First-principles data

## bare monoclinic-phase HfO$_2$ ($\bar{1}$11) substrate, surface Hf atom (bonded to 6 O, and to Cl of the adsorbate; 1.3 Å below the adsorbate-free surface's top heavy atom; one of 4 alike) beside reacted SiMeCl3 (split into CH3Cl2Si (on Hf and O) and Cl (on Hf)), surface coverage 0.76 nm⁻²
HSE06 ΔSCF on r2SCAN+rVV10 geometries results
remark: its lab check passed, but had no case like this; its calibration, in a metal, may not carry over; other products may be lower; less sure for a transition metal in a compound
Hf 4f7/2 core-level binding energy (CLBE, from the surface's pre-adsorption vacuum level, aligned to one measured peak): 21.69 eV

## fluorinated bixbyite In2O3(111), with 3.4 F per nm², reaction In(OH)* + 2 F* → In vacancy + InF2(OH)(g) at a top In atom (originally bonded to 3 O and 3 F), 1.78 nm² cell
ωB97M-V//r2SCAN+rVV10 results
remark: not checked against measurements
energy required for desorption of the etch product: 6.80 eV

## In-Zn-O in the amorphous phase (In:Zn at. ratio 5:1), nearest metal to an H on metal at an O vacancy holding one H (charge +1)
HSE06 ΔSCF on r2SCAN geometries results
remark: not checked against measurements; a learned potential made the glass; without the cell's charged background, about 0.2 eV higher per unit of positive charge; some sites include a lasting rearrangement of the glass
average In 3d binding energy shift for 14 sites occupied by In, with respect to the In average in the defect-free film: 0.26 eV
lowest In 3d binding energy shift among 14 In sites with respect to the In average in the defect-free film: -0.25 eV
In 3d BE shift vs. the defect-free film's In mean (highest of 14 sites occupied by In): 0.48 eV
site-averaged indium 3d core-electron binding energy shift (ΔCEBE) for the 7 sites bonded to 4 oxygen and 1 hydrogen atoms, relative to the indium mean in the defect-free film: 0.37 eV
site-averaged indium 3d core-electron binding energy shift (ΔCEBE) for the 6 sites bonded to 5 oxygen and 1 hydrogen atoms, relative to the indium mean in the defect-free film: 0.10 eV
average Zn 2p binding energy shift for 7 sites occupied by Zn, with respect to the Zn average in the defect-free film: 0.43 eV

## the reaction HCOOH* → CHOH* + O* on Mo(321) precovered with 2.7 CH2CHCH2 per nm², 1.11 nm² cell
RPBE//rev-vdW-DF2 results
activation energy from the adsorbed reactant: 0.23 eV
E$_a$,rev (from separately adsorbed products): 1.16 eV
transition-state energy relative to that on the clean surface, both referenced to the gas phase: 0.01 eV

## free-standing 4-cation-layer (10$\bar{1}$0) slab of hexagonal P-3m1 La$_2$O$_3$, hkl for a 3.9 × 3.9 × 6.1 Å cell, 2×1 in-plane cell, +5 H$_2$O per face per 48 Å²
r2SCAN+rVV10 results
remark: not checked against measurements
average Bader charge per cation in cation layer 1 from each surface, both sides averaged: 2.16 e
average Bader charge per cation in cation layer 2 from each surface, both sides averaged: 2.10 e

## amorphous In-Ga-Zn oxide (In:Ga:Zn = 2:1:1), In atom (bonded to 5 O; to 6 O without the defect; 2.84 Å from the defect) at an O vacancy with one H 2.6 Å away (charge -1; as H on metal; the missing O was bonded to 3 In; the metals nearest to the vacant site are In at 1.7 Å, In at 1.8 Å, In at 2.3 Å, In at 3.1 Å and Ga at 3.4 Å)
HSE06 on r2SCAN geometries results
remark: such values missed their lab check, which had only other elements; a learned potential made the glass; it may ionize in a larger cell; metals trap two of the electrons, and in HSE06 such forms are almost never as stable as charge +1
¹¹⁵In C_Q: 265 MHz

## the reaction NiCp(NO)(g) + 5/2 N2H4(g) → Ni(s) + 5 HCN(g) + 5 H2(g) + NO(g)
ωB97M(2) with measured sublimation enthalpies results
remark: the same calculation in ωB97M-V missed its lab check
enthalpy of reaction at 298 K: 4.41 eV

## In-Ga-O in the amorphous phase (In:Ga at. ratio 2:1), O atom (bonded to 2 In and 1 Ga; 2.83 Å from the defect) at an O vacancy (charge 0; the missing O was bonded to 1 In and 2 Ga; nearest metals In at 1.8 Å, Ga at 1.8 Å, Ga at 2.7 Å, Ga at 3.0 Å and In at 3.6 Å)
r2SCAN results
remark: not checked against measurements; a learned potential made the glass; the structure isn't a minimum in HSE06; it may ionize in a larger cell; with the core hole its sign may differ
initial-state O 1s binding energy relative to the average for oxygen in the defect-free film: -0.48 eV
initial-state O 1s core-level binding energy shift relative to the same atom in the defect-free structure: 0.08 eV

## a-InGaZnO (In:Ga:Zn = 3:1:1), O atom (neighbours Zn at 2.00 Å (which has 4 O), In at 2.10 Å (6 O), In at 2.17 Å (3 O); 2.48 Å from the defect) at an O vacancy with one H 2.7 Å away (charge -1; as H on metal; the missing O was bonded to 4 In; the metals nearest to the vacant site are In at 1.9 Å, In at 2.3 Å, In at 2.6 Å, In at 2.7 Å and In at 2.8 Å)
LAK on r2SCAN geometries results
remark: such values missed their lab check; a learned potential made the glass; it may ionize in a larger cell; metals trap two of the electrons, and in HSE06 such forms are almost never as stable as charge +1
¹⁷O QCC (C_Q): 4.86 MHz
EFG asymmetry parameter η: 0.78

## antipolar o-Hf$_{0.5}$Zr$_{0.5}$O$_2$ (011) film (Pbca, freestanding, 8 cation layers thick), indices in the a, b, c = 10.0, 5.2, 5.1 Å setting, Hf/Zr alternating plane by plane, after adsorption of 3 H$_2$O per side per 73 Å² cell
one-shot HSE06 on r2SCAN+rVV10 orbitals and geometries results
remark: not checked against measurements; sensitive to the arrangement of H; the k-mesh can miss a band edge
depth of the bulk conduction band minimum below the higher of the two surface vacuum levels: 1.93 eV
electron affinity (EA) based on the bulk conduction band edge, on the side where the vacuum level is lower: 1.81 eV

## SiH(CH$_3$)$_3$(ads) → Si(CH$_3$)$_3$(ads) + H(ads) on Ru(0001) with 1.3 nm⁻² of preadsorbed hexafluoroacetylacetonate, 1.59 nm² cell, hfac: hexafluoroacetylacetonate
rev-vdW-DF2 results
remark: this method missed its lab check on clean surfaces' barriers; no saddle was found on the path; the clean surface's value is doubtful; the clean surface's cell may differ in width
shift in the gas-referenced energy maximum of the proposed path relative to the clean surface: -0.97 eV

## fully H-covered Ge(111) surface (one terminal H per first-layer Ge), band of the symmetric C-H stretch of CH3 bonded to N (6 modes per cell) at the reacting site after the step Ge-H* + Hf(NMe2)4 → Ge-Hf(NMe2)3* + HNMe2, computational cell 1.2 nm² in area
r2SCAN+rVV10 results
remark: the product may have lower forms
min. harmonic freq. in the band: 2932 1/cm
harmonic vibrational frequency of the band's highest mode: 2953 1/cm

## Nb$_4$N$_3$ (I4/mmm, No. 139), F bound to the Nb vacancy, most stable of the nonequivalent Nb vacancy sites, F with 5 Nb and 12 N neighbors
r2SCAN results
ħω_min of the three F normal modes (frozen host): 27 meV
ħω_2 of F in the frozen host (ω$_1$ ≤ ω$_2$ ≤ ω$_3$): 28 meV
highest F vibrational frequency ħω in the rigid-lattice approximation: 28 meV

## wurtzite gallium nitride, Tc at the Ga position, net charge +2, S = 1 spin state, roughly trigonal (C_3v)
PBEsol on HSE06 geometries results
total net spin on gallium atoms: 0.19 electrons
total net spin on nitrogen atoms: 0.52 electrons
total net spin on technetium atoms: 1.29 electrons

## HfO$_2$ (amorphous) on MoS$_2$ (monolayer), S atom (bonded to 3 Mo at 2.35 to 2.37 Å; 3.1 Å from the defect's centre; 1.5 Å into the monolayer MoS2 from the other interface) at an S vacancy (charge -1; spin moment 1 μB; 1.5 Å into the monolayer MoS2 from the interface) in a stack
HSE06 on HSE06+D3(BJ) geometries results
remark: one small model of the interface
ground-state IAO charge of S: -0.18 e

## alpha-Al2O3 (R-3c), Mg on Al's site next to Zr on Al's site, charge +1, spin 1/2, about C1 symmetry, nucleus: O with 4 Al at 1.89 to 2.07 Å, 2.37 Å from the atom with the most spin
PBEsol on HSE06 geometries results
¹⁷O Fermi contact term: -21.0 MHz
¹⁷O anisotropic HFCC A$_{aniso}$ (A∥ = A$_{iso}$ + 2A_aniso): -42.8 MHz
e²qQ/h for ¹⁷O: -2.68 MHz
spin-up minus spin-down electron count in the atom's Voronoi cell: 0.267 electrons

## bare RuAl (110) substrate, surface Ru atom (bonded to 6 Al and 4 Ru, and to 2 C of the adsorbate; 0.1 Å above the adsorbate-free surface's top heavy atom; one of 2 alike) beside intact adsorbed Pt(MeCp)Me3, surface coverage 1.00 nm⁻²
RPBE ΔSCF on r2SCAN+rVV10 geometries results
remark: its lab check passed, but had no case like this; partly dissociated, with a bond stretched by over 18%; at best metastable, as a reacted form is lower
Ru 3d5/2 binding energy shift relative to the substrate peak: 0.19 eV

## uncoated AlN(10$\bar{1}$0) substrate, ordered monolayer of the carboxylic acid C8H8O2 (R-COOH → RCOO* + H*, R = benzyl, H* on a surface anion), 4.32 molecules/nm², 2 per cell
optB88-vdW on rev-vdW-DF2 geometries results
remark: this kind of calculation missed its lab check; such changes were mostly too negative
work function shift relative to the uncoated surface, from the vacuum potential step in the absence of band bending: -0.78 eV

## bilayer of MoSiGeN4 (N-Si-N-Mo-N-Ge-N from the bottom) on WSi2N4 in AbBcBbA BcCaCcB stacking, stacking order: bottom → top, anions: uppercase, in-plane lattices: strained to match
LDA results
remark: not checked against measurements
VBM relative to the vacuum level above: -5.669 eV
E$_C$ − E$_{vac}$,top: -4.498 eV

## amorphous Ga-Zn oxide (Ga:Zn = 5:1), O atom (bonded to 3 Ga and 1 Zn at 1.88 to 2.28 Å), defect-free, quenched sample 5
r2SCAN results
remark: such values missed their lab check; a learned potential made the glass; the sign means little, as η is near 1
¹⁷O QCC (C_Q): 3.17 MHz
EFG asymmetry parameter η: 0.93

## aqueous-phase oxidation of Si(OH)$_3$-H at the Si-H bond by the ClO⁻ anion, 3 more waters included explicitly, 1 mol dm⁻³ etchant, oxidation proceeds stepwise
LC-ωPBE-D3(BJ)/SMD//B3LYP-D4 results
remark: this method missed its lab check
Gibbs free energy of the reactant complex relative to the separated reactants at 25 °C: 11.6 kJ mol⁻¹
Gibbs free energy change at 25 °C from the separated reactants to transition state 1 (Si-O bond-forming step): 41.2 kJ mol⁻¹
Gibbs free energy of the intermediate (adduct) relative to the separated reactants at 25 °C: 39.0 kJ mol⁻¹
ΔG of TS2 relative to the separated reactants (H–O formation, Si–H and O–Cl cleavage, 25 °C): 96.0 kJ mol⁻¹
Gibbs free energy change from the separated reactants to the product complex at 25 °C: -419.5 kJ mol⁻¹

## iridium (Ir) (Fm$\bar{3}$m, No. 225), random substitution of iridium by ruthenium, N$_{defects}$/N$_{sites}$ = 25.0/100, static ions, directional average
LDA + Kubo-Greenwood on PBEsol geometries results
remark: spin-orbit coupling, which is left out, would probably raise it
residual resistivity ρ$_0$: 2.6 μΩ·cm
ρ$_{res}$/c (c = defect concentration): 0.10 μΩ cm per % of sites

## Ga-Zn-O in the amorphous phase (Ga:Zn at. ratio 1:1), O atom (bonded to 1 Ga and 2 Zn; 3.22 Å from the defect) at an O vacancy holding one H (charge -1; as H on metal; the missing O was bonded to 1 Ga and 3 Zn; nearest metals Zn at 1.7 Å, Zn at 1.9 Å, Ga at 2.2 Å, Zn at 2.6 Å and Ga at 3.2 Å)
r2SCAN results
remark: not checked against measurements; a learned potential made the glass; metals trap two of the electrons; without the cell's charged background, about 0.2 eV higher per unit of positive charge; with the core hole its sign may differ
initial-state O 1s binding energy relative to the average for oxygen in the defect-free film: -0.52 eV
initial-state O 1s core-level binding energy shift relative to the same atom in the defect-free structure: -0.12 eV

## cubic boron nitride, vacant N site complexed with Be at the B position, charge +1, spin 1/2, about C3v symmetry, nucleus: B with 4 N at 1.55 to 1.61 Å, 2.4 Å from the atom with the most spin, mean of 3 alike
HSE06 results
remark: in a test radical the isotropic part was over 25% off the all-electron value
smallest-magnitude ¹¹B A-tensor principal component: 3.18 MHz
boron-11 HFC principal value (second largest in magnitude): 3.35 MHz
largest-magnitude principal value of the ¹¹B hyperfine tensor: 5.73 MHz
core-polarization contribution to the ¹¹B isotropic hyperfine coupling constant: -0.45 MHz

## cation-codoped polar orthorhombic Hf$_{0.5}$Zr$_{0.5}$O$_2$ containing Sc (6.25% of cation sites) and P (6.25% of cation sites), 0 GPa, Hf$_{14}$Zr$_{14}$Sc$_2$P$_2$O$_{64}$ quasirandom supercell, single configuration
r2SCAN+rVV10 results
tr(ε^S)/3 (static, relative): 24.4
static k value along the long a-axis at fixed strain: 22.7
clamped static relative permittivity along b: 24.3
ε$_{cc}$(0) at fixed strain, c being the polar axis: 26.0

## bare Rh(111), ordered monolayer of the carboxylic acid C3H6O2 (R-COOH → RCOO* + ½ H2, R = ethyl), 4.6 molecules per nm², 2 per cell
optB88-vdW on rev-vdW-DF2 geometries results
remark: not checked against measurements; noisy by about 0.05 eV
work function of the bare surface: 5.47 eV

## bare β-Si3N4(0001), Ta atom (bonded to 5 Cl, and to N of the surface) of intact adsorbed TaCl5, coverage 0.67 per nm²
HSE06 ΔSCF on r2SCAN+rVV10 geometries results
remark: not checked against measurements; the surface is metastable, as it has a lower form; partly dissociated, with a bond stretched by over 18%; less sure, as electrons probably drifted into a level that the hole pulls down; less sure for a transition metal in a compound
E$_B$(Ta 4f7/2) − E$_B$(Ta 4f7/2 of Ta bonded to 5 Cl in gas-phase TaCl$_5$): -1.45 eV

## neutral complex [Sb(H$_3$SiO$_4$)(OH)$_2$] in water, trigonal pyramidal, singlet, ligand bound by 1 O, protonated at O ×3; ligand, in any protonation state: silicate
ωB97M-V/SMD//B3LYP-D4 with no outer waters results
Sb IAO atomic charge: 1.68 e
IAO fragment charge of the H$_3$SiO$_4$ ligand: -0.69 e
mean IAO charge of the hydroxo ligands: -0.49 e
max q$_{IAO}$(H): 0.425 e

## attack of aqueous OH⁻, accompanied by N(CH$_3$)$_4$⁺, that breaks the Ge–Ge bond of the Ge cluster model Ge(OH)$_3$-GeH$_3$, extra explicit H2O: 3, etchant: 1 mol/L, preassociated, mechanism: associative
r2SCAN-D4/SMD//B3LYP-D4 results
remark: this method missed its lab check
Gibbs free energy of the reactant complex relative to the separated reactants at 25 °C: 0.3 kJ mol⁻¹
Gibbs free energy change at 25 °C from the separated reactants to transition state 1 (Ge-O bond-forming step): 27.2 kJ mol⁻¹
Gibbs energy change from the separated reactants to the first intermediate (adduct) at 25 °C: 8.6 kJ mol⁻¹
relative Gibbs energy of TS2 (Ge-Ge cleavage, 25 °C, separated reactants = 0): 52.6 kJ mol⁻¹
relative Gibbs energy ΔG of INT2 (bond cleaved, incoming group bound to the central atom, 25 °C, separated reactants as zero): 47.5 kJ mol⁻¹
Gibbs energy ΔG of transition state 3 (hydrogen transfer step) with respect to infinitely separated reactants at 25 °C: 55.4 kJ mol⁻¹

## rutile SnO2 (P42/mnm), Si on Sn's site, net spin 1 μB at charge +1 and 0 μB at charge 0
HSE06 + one-dimensional multiphonon theory results
remark: the carrier changes its orbital on the way; other routes probably dominate; such values missed their lab check badly, and real capture can be far faster
direct non-radiative multiphonon capture cross-section for electrons at room temperature, defect initially in charge state +1: 9.8e-21 cm²
direct non-radiative multiphonon capture cross-section for electrons at 150 K, defect initially in charge state +1: 2.9e-21 cm²
direct non-radiative multiphonon capture cross-section for electrons at 450 K, defect initially in charge state +1: 2.7e-20 cm²
direct multiphonon electron capture coefficient at room temperature for the defect in charge state +1: 2.4e-13 cm³/s
apparent activation energy for thermally activated electron capture, from σ$_n$(T) near 300 K, capture at charge +1: 0.06 eV

## TiSi2 (Fddd), Ta migration by the interstitial mechanism, axes a < b < c
RPBE on r2SCAN geometries results
remark: not checked against measurements
true interstitial energy above the ground-state configuration on a host lattice site: 0.47 eV

## 4H-SiC (P63mc), Sc on Si's site next to Si on C's site, in its lowest form at each charge
HSE06 results
remark: not checked against measurements
defect relaxation volume in charge state +1 at E$_F$ = E$_{VBM}$: 17.6 Å3
relaxation volume at charge +1, Fermi level at the bottom of the conduction band: 18.0 Å3
strain derivative of the defect formation energy, dE_f/dε, for biaxial tension in the (001) plane, q = +1, E$_F$ at the VBM: -423 meV/%
minimum ∂E$_{form}$/∂ε over orientations, uniaxial tension along [100] with lateral relaxation, charge state +1, Fermi level at E$_v$: -287 meV/%
max. dE_f/dε over orientations (uniaxial stress ∥ [100], tensile ε > 0, q = +1, E$_F$ = E$_{VBM}$): -32 meV/%